Calculations on an W atom dissolved interstitially in amorphous Cu₅₀Zr₅₀ (relaxed from the largest voids, mean over sites) with PBEsol on r2SCAN geometries (remark: not checked against measurements; a learned potential made the glass; other atoms move most in some hops) yield a solution energy at the easiest hop's saddle (against bulk W) of 2.12 eV. Calculations on a Hf atom (bonded to 5 O at 1.97 to 2.23 Å; bonded to the added O; 2.6 Å into the monoclinic HfO2(001) from the electrode's outer plane) at interstitial O (0.9 Å outside the electrode's outer plane) in a stack of (001)-oriented monoclinic HfO₂ between two (111)-oriented TiN electrodes with PBEsol ΔSCF on r2SCAN geometries (remark: atoms' shifts narrowly missed their lab check; one small model of the interface; a final state screened by an electron from the metal, up to 1 eV under the poorly screened one; the oxide's binding energies are probably too high) yield a difference of the Hf 4f binding energy from that of gaseous HfF4 (the solid's counted from the Fermi level, and the gas's from the vacuum level) of -9.23 eV. With HSE06 (partly with r2SCAN force constants) + T-matrix, we obtain for a Ga atom occupying a Si lattice site (Ga_Si) in 3C-carborundum (charge -1) (remark: not checked against measurements; the defect's scattering is probably a little low; a charged defect's resonance can depend on the cell's size) a lowest resonant phonon-scattering frequency (sharp or broad, from the scattering phase shifts) of 6.2 THz. Calculations on an O atom (bonded to 1 In and 2 Ga; 2.65 Å from the defect) at interstitial H (charge -1; as H on metal; nearest metals Ga at 1.8 Å, In at 1.9 Å, Ga at 2.8 Å, Ga at 3.0 Å and Zn at 3.2 Å) in a-InGaZnO (In:Ga:Zn = 1:4:1) with DFT (r2SCAN) (remark: not checked against measurements; a learned potential made the glass; usually not the lowest form at this charge; without the cell's charged background, about 0.2 eV higher per unit of positive charge; with the core hole its sign may differ) yield an initial-state O 1s binding-energy shift (relative to its element's mean in the defect-free film) of 0.19 eV and an initial-state O 1s binding-energy shift (relative to the same atom without the defect) of -0.34 eV. With LAK on r2SCAN geometries, we obtain for heavily C-doped AlN (P6₃mc) at a doping level of 6.7×10²⁰ cm⁻³ (1.39% of Al replaced) (periodic array of neutral dopants, at the undoped r2SCAN lattice, site symmetry m, no spin-orbit coupling) (remark: not checked against measurements; another form is close in energy, and other methods may prefer it) a calculated mean energy of the lowest majority-spin impurity band in the gap (above the valence band edge) of 1.02 eV, a calculated bottom of the lowest majority-spin impurity band in the gap (above the valence band edge) of 1.01 eV, a calculated top of the lowest majority-spin impurity band in the gap (above the valence band edge) of 1.03 eV, a filling of the lowest majority-spin impurity band in the gap of 100 %, a share on C of the lowest majority-spin impurity band in the gap of 1 % and a share on C's neighbors of the lowest majority-spin impurity band in the gap of 69 %. Calculations on the band of the O-H stretch of hydrogen-bonded OH bonded to two Zr (one mode per cell) at the reacting site before the step O-HfCl3* + H2O → O-HfCl2(OH)* + HCl (earlier: HfCl4 binds at O-H and loses Cl as HCl) on hydroxylated (1̄11) surface of monoclinic ZrO₂ with 4.5 bridging OH groups per nm² (1.3 nm² cell) with rev-vdW-DF2 (remark: not checked against measurements) yield an infrared intensity (per cell, field normal to the surface) of 51 km/mol. With CCSD(T)//ωB97X-D3(BJ), we obtain for the gas-phase oxidative addition of Cl₂ to Rh(CH₂CHCH₂)(CO)₂ to form Rh(CH₂CHCH₂)Cl₂(CO)₂ (remark: the same calculation in ωB97M-V missed its lab check on transition metals' reaction enthalpies) a reaction enthalpy at 298 K of -212.0 kJ/mol. Calculations on the activated complex for chlorine diffusion into the silicon-terminated (011) face of IrSi (axes b < a < c, 1.3 Cl atoms/nm², between its most stable site on the surface and that up to 2.15 Å deep) with rev-vdW-DF2 (remark: a whole plane shifted sideways, so it may depend on the slab's size; the saddle leads to a state with a displaced host atom) yield a height of Cl above the clean surface's top atoms of -1.91 Å, a distance from Cl to the nearest Si of 2.24 Å, a distance from Cl to the nearest Ir of 2.33 Å and a Bader charge of Cl of -0.61 e. With RPBE//rev-vdW-DF2, we obtain for SiH3CH3 adsorbed on Ni/Si-terminated NiSi(111) precovered with 1.9 Me-amd per nm² (1.54 nm² cell, Me-amd: N,N'-dimethylacetamidinate) (remark: the same calculation in rev-vdW-DF2 missed its lab check on clean surfaces; the clean surface's cell may differ in width) a change in adsorption energy from the clean surface (positive if weaker) of 0.06 eV. Calculations on an ordered monolayer of the alcohol C8H18O (R-OH → RO* + H*, R = octyl, H* on a surface anion) on adsorbate-free rutile-type SnO₂(110) (3.11 molecules per nm², 2 per cell) with optB88-vdW on rev-vdW-DF2 geometries (remark: this kind of calculation missed its lab check; sensitive to the slab's thickness; such changes were mostly too negative) yield a change in work function on coating (the step in the vacuum level, with no band bending) of -1.20 eV. Calculations on ScI₃* → ScI₂* + I* on Al/Sc-terminated Al₃Sc(111) with 3.4 preadsorbed CH₃CH(CH₂)CH₃ per nm² (1.16 nm² cell) with RPBE//rev-vdW-DF2 (remark: the barrier may be too high, as the path starts above the reactants' lowest state; the saddle has no imaginary mode on a rigid slab; the layer rearranges into a higher form than its reference, and a lower one may exist; any barrier to entering the layer is left out) yield an energy of the transition state relative to the gas-phase reactant of 1.88 eV. Calculations on the band of the In-N stretch of N bonded to two C and In (mixed with the skeletal bend at N bonded to two C and In; one mode per cell) at the reacting site after the step SiMe3(NMe2) → SiMe3* + NMe2* on bare (110) surface of InP (1.5 nm² cell) with DFT-PBEsol (remark: the product may have lower forms) yield a harmonic wavenumber of 480 cm-1. Calculations on Sb on Ru's site in amorphous Ru70Ta30 (mean over sites) with PBEsol on r2SCAN geometries (remark: not checked against measurements; a learned potential made the glass) yield a substitution energy (against bulk Sb and bulk Ru) of 0.44 eV. With r2SCAN with semicore states, we obtain for an In atom (bonded to 5 O at 2.04 to 2.34 Å) in amorphous In-Zn oxide (In:Zn = 1:1) (defect-free, quenched sample 7) (remark: such values missed their lab check, which had only other elements; a learned potential made the glass) a quadrupole coupling C_Q of ¹¹⁵In of -378 MHz. Calculations on the reaction Zr(OCH3)3* + CH3OH(g) → Zr(OCH3)4* + H* (on O) at a top Zr atom (originally bonded to 6 O) on clean monoclinic ZrO₂(1̄11) surface (1.33 nm² cell) with RPBE//r2SCAN+rVV10 (remark: not checked against measurements; a state may be metastable) yield a reaction energy of the ligand's uptake of 0.12 eV. Calculations on the band of the antisymmetric deformation of GeH3 bonded to Si (2 modes per cell) at the reacting site after the step GeH4(g) → GeH3* + H* (at the two atoms of one dimer (bare Si and bare Si)) on Si₀.₇₅Ge₀.₂₅(001)-2×1 (clean) (2.4 nm² cell) with DFT-PBEsol (remark: not checked against measurements; the product may have lower forms) yield an infrared intensity (per cell, field normal to the surface) of 1.8 km/mol. Calculations on γ-InSe (R3m) with As on 6.25% of the Se sites (1.1×10²¹ cm⁻³) (bulk layered crystal, periodic array of neutral dopants, site beside 3 In (in its layer's lower half, along z), at the undoped r2SCAN+rVV10 lattice, site symmetry 3m, no spin-orbit coupling) with LAK on r2SCAN+rVV10 geometries (remark: not checked against measurements; another form is close in energy, and other methods may prefer it) yield a spectral weight kept by the unfolded band (at the Fermi surface) of 58 %, a share of the band on As (at the Fermi surface) of 21 % and a share of the band on the replaced atom before doping (at the Fermi surface) of 4.4 %. With optB86b-vdW, we obtain for a bilayer of α-In2Se3-type Al2Te3 (fourfold side up) on α-In2Se3-type Al2Te3 (fourfold side down) in AbBcA BcAaB stacking (sites lettered from the bottom, anions in capitals) (remark: not checked against measurements; sensitive to the choice of valence shells) an interlayer spacing between the facing atomic planes of 3.322 Å. Calculations on a C atom (bonded to O and 3 C; one of 4 alike) of intact adsorbed Hf(OtBu)4 on bare Ru(0001) surface (coverage 0.63 per nm²) with r2SCAN+rVV10 yield a bond length C-O of 1.44 Å, a shortest bond length C-C of 1.52 Å, a longest bond length C-C of 1.53 Å and a height above the adsorbate-free surface's top heavy atom of 3.2 Å. With harmonic transition-state theory on RPBE//rev-vdW-DF2, we obtain for the reaction Pt(CH3)3(Cp)* → Pt(cyclo[CCHCHCHCH])(CH3)3* + H* on Si-terminated PtSi(011) (axes b < a < c) precovered with 15.8 Si per nm² (1.58 nm² cell) (remark: the search may have missed a lower arrangement of the layer; the barrier may be far too high, as the top wasn't joined to the reactant; no saddle, as the path falls straight to the products; may be too fast, as any rise to the separated fragments isn't counted; the reactant is unbound in this method, so this means little) a log10 of the forward rate constant in s⁻¹ (200 °C) of 5.2, a log10 of the forward rate constant in s⁻¹ (300 °C) of 6.5 and a log10 of the forward rate constant in s⁻¹ (400 °C) of 7.4. Calculations on a Zn atom (with a share of the trapped electrons; neighbours O at 1.93, 2.00 and 2.12 Å; nearest metal Ga at 2.58 Å; 1.67 Å from the defect) at an O vacancy with one H 2.4 Å away (charge -1; as H on metal; the missing O was bonded to 2 Ga and 1 Zn; the metals nearest to the vacant site are Ga at 1.5 Å, Zn at 1.7 Å, Ga at 2.1 Å, Ga at 2.6 Å and Ga at 2.9 Å) in amorphous gallium-zinc oxide (5:1 Ga:Zn) with HSE06 on r2SCAN geometries (remark: such values missed their lab check; a learned potential made the glass; metals trap two of the electrons; the sign means little, as η is near 1) yield a quadrupole coupling C_Q of ⁶⁷Zn of -13.5 MHz and a field-gradient asymmetry η of 0.98. Calculations on gaseous Si(OMe)3(O2CH) (name: (formato)trimethoxysilane) with binary-encounter-Bethe (BEB) theory on G0W0 levels//ωB97X-D3(BJ) (remark: not checked against measurements) yield an electron energy at the peak of the ionization cross section of 86 eV. Calculations on F at an interstitial site in amorphous Ga-Zn oxide (Ga:Zn = 1:2 at. ratio) (at a site where it rests at charge -1 as a fluoride ion, with F bonded to Zn at 2.06 Å, Zn at 2.12 Å, Zn at 2.12 Å, Fermi level at the conduction band minimum, against ½F2) with HISS (remark: a learned potential made the glass; not checked against measurements; one site in one model) yield a formation energy (charge -1) of -4.31 eV. With r2SCAN with HSE06 band edges, we obtain for a Mo atom occupying a Ba lattice site (Mo_Ba) in rhombohedral barium titanium oxide (remark: a charge may not be stable) a zero phonon line (hole capture at charge +3) of 2.06 eV, a relaxation energy (hole capture at charge +3) of 0.88 eV, a mean phonon energy (hole capture at charge +3) of 68 meV, a lower bound on the Huang Rhys factor (hole capture at charge +3) of 12.9, a classical barrier to nonradiative capture (hole capture at charge +3) of 0.39 eV and an emission width at 300 K (hole capture at charge +3) of 0.62 eV.